Calculated properties

H_i in the interfacial region of SiO₂ on Ge(001), 0.4 Å into the amorphous SiO2 from interface 2, bonded to 1 O at charge +1, bonded to 1 O at charge -1, Fermi level at the VBM of Ge, against H2 molecules / r2SCAN (remark: one site in one model; the H stays a proton, with its electrons on the stack's own atoms; not checked against measurements) / formation energy of the 0 charge state: 0.87 eV
gallium nitride, manganese-oxygen pair (Mn_Ga–O_N), charge 0, spin 5/2, about Cs symmetry, nucleus: Ga with 4 N at 1.90 to 1.96 Å, 3.19 Å from the atom with the most spin, mean of 2 alike / HSE06 (remark: the isotropic part lacks core polarization) / isotropic hf interaction constant a of ⁶⁹Ga: 9.46 MHz / dipolar hyperfine coupling T(⁶⁹Ga) (A∥ = A_iso + 2T): 0.63 MHz